First-principles data

Calculations on RuAl (CsCl-type) Σ7(321)[-111] STGB with Si substituted for Ru (areal solute density 1.0 atoms/nm²) with RPBE (remark: not checked against measurements) yield an E_seg at the most stable site vs. the same site type in bulk RuAl (negative if bound) of -0.98 eV.